Relaxed structures from a DFT study of P on B's site at the B core of the 90° Shockley partial in BAs (F-43m)

They can include metastable forms and reference structures, such as a clean host or a free molecule. Learned potentials proposed many of the starting structures, and made any amorphous part.

The defect in the dipole's cell (As288B287P, charge +1, net moment 1 μB), relaxed in r2SCAN:
576
Lattice="16.5858 -16.6472 0.0114 18.557 16.6472 -0.0169 0 0 13.5337" pbc="T T T"
As 17.326 -14.204 0.024
B 19.235 -13.491 0.024
As 13.285 -11.446 0.016
As 19.149 -11.421 0.017
B 15.237 -10.74 0.019
B 21.065 -10.699 0.011
As 9.28 -8.689 0.016
As 15.203 -8.658 0.014
As 21.038 -8.646 0.009
B 17.16 -7.966 0.014
As 17.181 -5.89 0.014
As 22.986 -5.912 0.004
B 24.93 -5.26 0.021
B 7.252 -5.191 0.008
B 13.264 -5.183 0.01
B 19.142 -5.2 0.011
As 24.961 -3.213 0.025
As 7.17 -3.105 0.004
As 13.35 -3.098 0.01
As 19.227 -3.127 0.013
B 3.213 -2.43 0.024
B 15.362 -2.417 0.012
B 21.193 -2.442 0.005
As 15.587 -0.343 0.023
B 0.989 0.356 0.036
B 17.566 0.353 0.008
As 17.798 2.425 0.011
As 29.997 2.369 0.014
As 6.471 2.496 0.001
As 12.085 2.586 0.012
B 25.816 2.994 0.021
B 19.786 3.118 0.009
B 31.937 3.124 0.01
B 14.023 3.187 0.011
As 25.845 5.118 0.009
As 14.084 5.238 0.007
As 19.891 5.193 0.008
B 27.837 5.834 0.002
B 16.028 5.907 0.006
B 21.873 5.873 0.01
As 10.251 7.987 -0.009
As 16.055 7.967 0.005
As 21.904 7.957 0.006
B 12.192 8.642 0.011
B 23.874 8.646 0.009
B 17.997 8.661 0.003
As 12.183 10.682 0.025
As 17.976 10.731 0.001
As 23.853 10.74 0.002
B 14.106 11.378 -0.006
B 19.914 11.431 0.001
As 19.835 13.507 0.002
B 15.943 14.18 -0.006
B 26.899 -2.589 0.087
As 2.985 -0.339 0.067
B 6.695 0.405 0.062
B 11.77 0.57 0.231
As 27.154 -0.59 0.342
P 9.946 0.523 0.99
As 29.466 -0.546 1.547
As 10.307 -3.014 1.597
As 9.297 2.707 1.559
B 7.355 5.977 1.644
As 14.407 -14.217 1.711
B 16.332 -13.501 1.714
As 16.235 -11.429 1.709
As 22.034 -11.39 1.694
B 12.254 -10.789 1.707
B 18.17 -10.729 1.708
As 12.236 -8.679 1.7
As 18.136 -8.658 1.704
As 23.929 -8.639 1.679
B 8.29 -7.975 1.709
B 14.21 -7.974 1.707
B 20.076 -7.96 1.702
B 25.874 -8 1.696
As 25.874 -5.971 1.703
As 14.232 -5.88 1.708
As 20.095 -5.896 1.702
As 8.287 -5.85 1.698
B 27.804 -5.316 1.747
B 16.213 -5.197 1.708
B 22.043 -5.216 1.698
B 10.277 -5.137 1.651
As 22.11 -3.15 1.699
As 4.238 -3.108 1.719
As 16.299 -3.117 1.712
B 29.699 -2.572 1.691
B 24.061 -2.491 1.711
B 6.197 -2.371 1.732
B 12.396 -2.364 1.685
B 18.285 -2.426 1.705
As 18.472 -0.352 1.705
As 24.206 -0.407 1.678
B 20.457 0.341 1.684
B 33.234 0.345 1.688
B 14.723 0.373 1.732
As 14.912 2.446 1.708
As 20.738 2.41 1.698
As 3.632 2.457 1.708
B 28.87 2.972 1.701
B 16.872 3.13 1.705
B 22.774 3.077 1.696
B 5.509 3.2 1.691
B 11.202 3.317 1.689
As 28.826 5.11 1.693
As 16.97 5.201 1.7
As 22.855 5.164 1.699
As 11.211 5.332 1.693
B 24.859 5.824 1.712
B 13.152 5.941 1.698
B 18.931 5.893 1.699
As 24.876 7.945 1.7
As 13.161 7.979 1.703
As 18.966 7.968 1.697
B 15.093 8.659 1.697
B 20.925 8.661 1.697
As 15.073 10.715 1.695
As 20.908 10.744 1.695
B 16.995 11.419 1.692
B 22.863 11.451 1.696
As 16.919 13.487 1.687
B 18.83 14.199 1.691
As 18.617 16.29 1.699
As 27.797 -3.287 1.78
As 12.773 -0.302 1.785
B 3.959 0.379 1.768
As 26.731 2.301 1.76
As 6.028 -0.271 1.866
B 26.169 0.275 1.892
B 9.387 -2.35 3.312
As 32.281 -0.383 3.347
As 9.88 -0.31 3.253
B 30.248 0.303 3.315
B 8.317 3.309 3.303
As 8.325 5.332 3.321
As 17.328 -14.204 3.405
B 19.237 -13.488 3.408
As 13.28 -11.454 3.397
As 19.148 -11.423 3.399
B 15.234 -10.746 3.398
B 21.066 -10.716 3.393
As 9.278 -8.692 3.398
As 15.203 -8.664 3.397
As 21.035 -8.66 3.391
B 11.248 -7.963 3.386
B 17.16 -7.97 3.396
B 22.966 -7.976 3.379
As 17.181 -5.894 3.396
As 22.971 -5.937 3.387
As 11.258 -5.843 3.372
B 24.913 -5.315 3.389
B 13.253 -5.168 3.4
B 19.142 -5.202 3.394
B 7.306 -5.124 3.4
As 24.926 -3.296 3.393
As 30.638 -3.204 3.402
As 13.317 -3.073 3.415
As 19.225 -3.131 3.393
As 7.282 -2.988 3.4
B 3.195 -2.434 3.402
B 15.346 -2.409 3.409
B 21.186 -2.445 3.39
As 21.345 -0.37 3.379
As 2.967 -0.342 3.415
B 23.298 0.299 3.353
B 0.992 0.357 3.393
B 17.565 0.355 3.419
As 17.802 2.427 3.399
As 23.711 2.359 3.414
As 29.967 2.376 3.374
As 12.034 2.493 3.387
As 6.45 2.561 3.402
B 13.986 3.147 3.395
B 19.792 3.118 3.392
B 31.924 3.113 3.377
As 25.841 5.119 3.428
As 14.069 5.214 3.392
As 19.895 5.196 3.39
B 27.838 5.829 3.394
B 16.018 5.893 3.391
B 21.88 5.878 3.389
B 10.252 5.976 3.381
As 10.253 8.003 3.388
As 16.049 7.958 3.388
As 21.913 7.969 3.387
B 12.197 8.642 3.398
B 17.991 8.656 3.388
B 23.89 8.666 3.389
As 12.189 10.675 3.414
As 17.972 10.727 3.385
As 23.883 10.777 3.384
B 14.103 11.387 3.393
B 19.908 11.426 3.385
As 19.826 13.501 3.381
B 15.938 14.181 3.375
B 26.824 -2.595 3.488
As 15.566 -0.336 3.452
B 11.827 0.405 3.452
B 25.812 2.999 3.466
B 6.921 0.567 3.694
As 26.512 -0.591 3.763
B 8.547 0.589 4.449
As 24.233 -0.563 4.933
As 9.187 2.54 4.951
B 7.361 5.966 5.042
As 14.391 -14.221 5.09
B 16.323 -13.508 5.095
As 16.229 -11.434 5.092
As 22.031 -11.382 5.094
B 12.279 -10.756 5.088
B 18.166 -10.734 5.091
As 12.252 -8.661 5.08
As 18.131 -8.664 5.089
As 23.933 -8.641 5.068
B 8.288 -7.978 5.091
B 14.22 -7.964 5.086
B 20.071 -7.969 5.084
B 25.872 -7.982 5.088
As 25.873 -5.952 5.095
As 8.287 -5.857 5.089
As 14.24 -5.878 5.086
As 20.087 -5.909 5.085
B 27.809 -5.305 5.115
B 16.22 -5.196 5.087
B 22.031 -5.238 5.079
B 10.274 -5.147 5.072
As 27.796 -3.273 5.144
As 22.084 -3.189 5.081
As 4.218 -3.126 5.086
As 16.31 -3.12 5.091
As 10.299 -3.033 5.064
B 24.026 -2.577 5.073
B 29.661 -2.506 5.082
B 6.152 -2.372 5.088
B 12.344 -2.356 5.127
B 18.296 -2.425 5.088
As 18.498 -0.352 5.099
As 29.481 -0.412 5.052
B 20.476 0.346 5.081
B 33.22 0.343 5.052
B 3.841 0.374 5.119
As 26.983 2.34 5.15
As 14.892 2.444 5.098
As 20.733 2.416 5.088
As 3.628 2.463 5.09
B 16.864 3.125 5.087
B 22.752 3.094 5.087
B 28.952 3.078 5.092
B 5.51 3.221 5.098
B 11.129 3.188 5.07
As 11.178 5.247 5.068
As 16.967 5.199 5.084
As 22.848 5.177 5.085
As 28.877 5.166 5.081
B 13.124 5.905 5.082
B 18.93 5.889 5.082
B 24.847 5.851 5.097
As 13.149 7.954 5.085
As 18.965 7.964 5.079
As 24.871 7.957 5.085
B 15.087 8.642 5.079
B 20.924 8.655 5.079
As 15.073 10.697 5.076
As 20.903 10.736 5.075
B 16.993 11.418 5.075
B 22.855 11.439 5.076
As 16.921 13.49 5.07
B 18.836 14.2 5.072
As 18.628 16.292 5.063
As 5.792 -0.288 5.17
B 14.595 0.376 5.152
As 12.522 -0.265 5.261
B 27.521 0.297 5.279
As 8.664 -0.273 6.438
B 9.129 -2.338 6.672
As 21.437 -0.377 6.737
B 23.485 0.301 6.716
B 30.399 0.295 6.732
As 23.755 2.368 6.748
B 8.336 3.267 6.676
As 8.319 5.294 6.723
As 17.324 -14.205 6.79
B 19.234 -13.492 6.791
As 13.285 -11.447 6.783
As 19.149 -11.421 6.784
B 15.236 -10.74 6.785
B 21.064 -10.697 6.779
As 9.282 -8.687 6.784
As 15.203 -8.658 6.781
As 21.038 -8.645 6.777
B 11.255 -7.973 6.77
B 17.16 -7.966 6.781
B 22.974 -7.958 6.763
As 11.274 -5.867 6.756
As 17.182 -5.89 6.782
As 22.987 -5.911 6.773
B 24.932 -5.258 6.786
B 7.254 -5.178 6.778
B 13.265 -5.181 6.777
B 19.145 -5.201 6.779
As 24.967 -3.209 6.795
As 30.64 -3.218 6.761
As 7.183 -3.087 6.772
As 13.35 -3.095 6.782
As 19.231 -3.127 6.78
B 3.211 -2.429 6.79
B 15.362 -2.416 6.781
B 21.203 -2.447 6.773
As 32.347 -0.376 6.754
As 2.984 -0.339 6.828
As 15.585 -0.342 6.797
B 0.986 0.355 6.798
B 6.729 0.402 6.841
B 17.568 0.352 6.779
As 17.799 2.424 6.78
As 29.994 2.368 6.782
As 6.482 2.495 6.776
As 12.069 2.56 6.796
B 25.826 3.01 6.793
B 19.788 3.117 6.778
B 31.934 3.123 6.776
B 14.005 3.183 6.779
As 25.849 5.127 6.778
As 14.08 5.233 6.777
As 19.892 5.192 6.776
B 27.84 5.838 6.771
B 16.023 5.907 6.774
B 21.875 5.873 6.778
B 10.247 5.954 6.755
As 10.251 7.985 6.761
As 16.054 7.967 6.773
As 21.905 7.958 6.774
B 12.193 8.638 6.777
B 23.875 8.649 6.777
B 17.995 8.661 6.77
As 12.185 10.674 6.789
As 17.975 10.732 6.768
As 23.856 10.745 6.77
B 14.104 11.378 6.761
B 19.913 11.432 6.768
As 19.834 13.507 6.767
B 15.941 14.18 6.759
B 26.908 -2.585 6.856
As 27.198 -0.585 7.108
B 11.607 0.577 7.065
B 9.955 0.571 7.757
As 9.328 2.546 8.297
As 23.93 -8.641 8.448
B 10.279 -5.134 8.418
As 10.306 -3.016 8.359
As 29.475 -0.548 8.35
B 20.499 0.339 8.449
B 7.357 5.975 8.412
As 14.407 -14.216 8.477
B 16.331 -13.5 8.48
As 16.235 -11.428 8.475
As 22.034 -11.389 8.46
B 12.256 -10.788 8.474
B 18.169 -10.728 8.474
As 12.238 -8.678 8.467
As 18.137 -8.657 8.471
B 8.29 -7.971 8.476
B 14.212 -7.973 8.474
B 20.078 -7.957 8.469
B 25.872 -7.996 8.463
As 25.873 -5.967 8.473
As 14.234 -5.879 8.475
As 20.099 -5.893 8.47
As 8.289 -5.846 8.464
B 27.808 -5.326 8.505
B 16.216 -5.195 8.475
B 22.048 -5.212 8.466
As 27.81 -3.305 8.543
As 4.237 -3.107 8.484
As 16.303 -3.116 8.478
As 22.122 -3.145 8.47
B 29.705 -2.575 8.463
B 24.076 -2.485 8.482
B 6.192 -2.367 8.496
B 12.388 -2.355 8.451
B 18.292 -2.426 8.472
As 18.496 -0.353 8.465
As 24.256 -0.403 8.467
As 12.737 -0.284 8.531
B 33.235 0.345 8.452
B 3.953 0.379 8.531
B 14.7 0.369 8.495
As 26.745 2.309 8.526
As 14.906 2.444 8.471
As 20.751 2.409 8.462
As 3.632 2.458 8.473
B 28.872 2.974 8.469
B 16.867 3.129 8.471
B 22.786 3.071 8.466
B 5.506 3.203 8.453
B 11.177 3.314 8.451
As 28.829 5.111 8.462
As 16.968 5.2 8.466
As 22.86 5.162 8.465
As 11.206 5.317 8.46
B 24.861 5.827 8.481
B 13.144 5.94 8.465
B 18.93 5.892 8.466
As 24.877 7.948 8.468
As 13.16 7.976 8.47
As 18.966 7.967 8.463
B 15.091 8.66 8.464
B 20.925 8.661 8.463
As 15.073 10.715 8.462
As 20.908 10.744 8.461
B 16.994 11.42 8.459
B 22.862 11.453 8.462
As 16.918 13.487 8.453
B 18.829 14.2 8.456
As 18.616 16.291 8.461
As 6.015 -0.269 8.624
B 26.221 0.281 8.651
As 9.853 -0.244 9.773
B 8.34 3.286 10.013
B 22.968 -7.971 10.144
As 11.26 -5.845 10.135
B 9.398 -2.305 10.055
As 32.299 -0.379 10.121
B 30.283 0.305 10.094
As 29.973 2.376 10.144
As 12.032 2.488 10.133
B 31.927 3.115 10.145
As 8.329 5.309 10.08
B 10.249 5.976 10.142
As 23.884 10.779 10.15
As 19.824 13.501 10.147
B 15.942 14.183 10.144
As 17.328 -14.203 10.171
B 19.235 -13.486 10.171
As 13.283 -11.452 10.165
As 19.147 -11.421 10.165
B 15.235 -10.744 10.165
B 21.066 -10.713 10.157
As 9.28 -8.691 10.164
As 15.204 -8.662 10.164
As 21.037 -8.657 10.158
B 11.25 -7.962 10.153
B 17.161 -7.968 10.163
As 17.184 -5.892 10.163
As 22.976 -5.929 10.157
B 24.916 -5.297 10.159
B 13.254 -5.166 10.166
B 19.145 -5.199 10.162
B 7.306 -5.118 10.164
As 24.943 -3.271 10.17
As 30.643 -3.205 10.171
As 13.318 -3.071 10.171
As 19.233 -3.127 10.162
As 7.291 -2.98 10.156
B 26.856 -2.603 10.236
B 3.192 -2.434 10.166
B 15.347 -2.409 10.173
B 21.197 -2.44 10.16
As 21.38 -0.367 10.155
As 2.959 -0.341 10.176
As 15.569 -0.336 10.201
B 23.342 0.293 10.157
B 0.989 0.358 10.157
B 11.789 0.407 10.199
B 17.573 0.354 10.177
As 17.804 2.426 10.16
As 23.722 2.355 10.186
As 6.457 2.568 10.155
B 25.816 2.998 10.232
B 13.981 3.148 10.158
B 19.795 3.116 10.155
As 25.845 5.118 10.195
As 14.067 5.213 10.155
As 19.896 5.194 10.154
B 27.839 5.83 10.161
B 16.016 5.894 10.156
B 21.882 5.876 10.155
As 10.252 8.001 10.154
As 16.048 7.958 10.154
As 21.914 7.968 10.152
B 12.196 8.642 10.165
B 17.991 8.656 10.154
B 23.89 8.667 10.155
As 12.189 10.674 10.18
As 17.971 10.727 10.151
B 14.104 11.387 10.16
B 19.907 11.426 10.151
As 26.652 -0.599 10.449
B 6.895 0.569 10.43
B 8.547 0.578 11.087
As 9.187 2.526 11.69
As 12.252 -8.66 11.847
As 23.934 -8.641 11.832
As 8.288 -5.856 11.85
B 22.032 -5.23 11.848
B 10.275 -5.143 11.831
As 10.299 -3.026 11.797
B 6.148 -2.374 11.844
As 24.276 -0.522 11.787
As 29.503 -0.409 11.822
B 20.473 0.346 11.845
B 33.236 0.344 11.824
B 11.128 3.183 11.817
As 11.177 5.246 11.827
As 16.968 5.199 11.848
As 28.878 5.164 11.848
B 13.124 5.905 11.846
B 18.931 5.888 11.847
B 7.362 5.965 11.79
As 18.965 7.963 11.845
B 15.087 8.641 11.845
B 20.924 8.654 11.845
As 15.074 10.696 11.843
As 20.903 10.735 11.841
B 16.994 11.417 11.842
B 22.854 11.438 11.84
As 16.923 13.49 11.838
B 18.837 14.2 11.84
As 18.636 16.293 11.834
As 14.395 -14.22 11.858
B 16.325 -13.506 11.863
As 16.231 -11.433 11.86
As 22.03 -11.381 11.857
B 12.279 -10.755 11.856
B 18.166 -10.733 11.858
As 18.132 -8.662 11.856
B 8.288 -7.978 11.856
B 14.22 -7.964 11.854
B 20.072 -7.967 11.851
B 25.872 -7.979 11.852
As 14.24 -5.878 11.851
As 20.089 -5.906 11.853
As 25.873 -5.947 11.861
B 27.81 -5.301 11.882
B 16.22 -5.195 11.854
As 27.802 -3.27 11.908
As 22.098 -3.177 11.852
As 4.214 -3.128 11.85
As 16.311 -3.119 11.855
B 24.033 -2.542 11.85
B 29.667 -2.504 11.851
B 12.345 -2.362 11.888
B 18.296 -2.424 11.853
As 18.499 -0.351 11.859
As 5.763 -0.285 11.914
B 3.821 0.378 11.882
B 14.608 0.376 11.906
As 26.985 2.33 11.912
As 14.896 2.444 11.854
As 20.733 2.416 11.852
As 3.625 2.466 11.853
B 16.867 3.125 11.851
B 22.751 3.094 11.853
B 28.952 3.077 11.858
B 5.51 3.221 11.851
As 22.848 5.175 11.851
B 24.846 5.848 11.863
As 13.148 7.956 11.852
As 24.871 7.956 11.851
As 12.544 -0.277 11.964
B 27.55 0.294 12.028
As 8.546 -0.362 13.012
B 9.13 -2.385 13.423
B 8.322 3.272 13.408
B 11.253 -7.972 13.537
B 22.973 -7.959 13.527
As 11.272 -5.864 13.518
As 30.642 -3.22 13.528
As 21.396 -0.369 13.523
As 32.357 -0.376 13.52
B 23.397 0.297 13.489
B 30.417 0.3 13.493
As 23.732 2.36 13.521
As 8.314 5.309 13.479
B 10.249 5.954 13.516
